DFT results

compound  system  method  remark  stable charge with the Fermi level at the VBM of 4H-SiC [e]  stable charge with the Fermi level at the CBM of 4H-SiC [e]
C DB backed by three Si atoms near the interface of SiO2 with the polar faces of 4H-SiC, interface model 4  in the 4H-SiC, 0.9 Å away from interface 2 with SiO2, C face (000-1)  TASK  one site in one model; shallow levels aren't counted  0.00  -1